First-principles data

RbPaOCl₄ in #12 | r2SCAN+rVV10 | distance to the next valence band 0.01 eV